the conversion of [Ta(C4H4O6)(OH)3(H2O)] to [Ta(C4H3O6)(OH)3]⁻ in water by H⁺ dissociation coupled with H2O elimination (ligand, in any protonation state: L-tartrate) was studied in ωB97M-V/SMD//B3LYP-D4 with 12 explicit outer waters plus a DLPNO-CCSD(T) correction found without them (remark: the same calculation in ωB97M-V/SMD missed its lab check; the method's mean absolute error on like measurements is 1.9 log units), where its acidity constant pK_a at 25 °C equals -0.1.